| Compound | Theory | Remark | Work of separation [J/m²] |
|---|---|---|---|
| δ-Ni2Si(100) on monoclinic SrSiO3(100), coincidence cell 2 | r²SCAN+rVV10 | this method failed a lab check: work of separation | 1.08 |